Simulation summary

Within DFT (LDA), a (11-20)-oriented surface of SnSiGe2 (P3m1) (4.1 Å film, hydrogen-capped) is found to have a CBM depth below vacuum of 3.10 eV. Within DFT-PBEsol, Ta (Im-3m) is found to have a bulk modulus of 210 GPa. In the lab, it shows a bulk modulus of 194 GPa (bcc, isothermal, Birch-Murnaghan fit, static compression). Within MACE-MPA-0 (machine-learned potential), NiCr2Te4 (C2/m) is found to have a bulk modulus of 60 GPa. Within DFT (LDA), Hf3Si3N8 (Imm2) (remark: doubtful: it includes the strain energy of another functional's geometry) is found to have a ΔHf of -1.65 eV atom⁻¹. Within DFT (LDA), a two-dimensional crystal of rhombohedral Bi2Se3 (R-3m) (1 layer) is found to have a CBM depth below vacuum of 5.37 eV. Within DFT-PBE, InGa2Bi3 (P3m1) is found to have a lattice parameter a of 4.642 Å and a lattice parameter c of 11.41 Å. A neutral S-on-Al antisite in Al2S3 (R-3c) (30-atom cell) was studied in r2SCAN0, where its calculated E_gap (HOMO-LUMO) equals 2.014 eV, its cell spin magnetic moment equals 1 Bohr magnetons and its largest atomic spin magnetic moment equals 0.326 Bohr magnetons. Within DFT-PBE, a (010)-oriented surface of Cd5Se2Te3 (Cm) (9.1 Å film) is found to have a CBM depth below vacuum of 4.13 eV.